DFT results

| crystal | symmetry | functional | spontaneous magnetization [T] |
|---|---|---|---|
| tetragonal Li2CaPaS4 | I-4m2 | r²SCAN | 0.068 |
| monoclinic Eu(OH)I | C2/m | r²SCAN | 0.88 |